Calculated properties

## SnGe$_{2}$Si$_{4}$C$_{3}$ [Cm]
PET-MAD-S 1.6 (machine-learned potential) results
remark: doubtful: the cell and its end members may not have kept one structure
mixing energy relative to Sn$_{3}$Si$_{4}$C$_{3}$ and Ge$_{3}$Si$_{4}$C$_{3}$ in the Cm structure: 19.88 meV per atom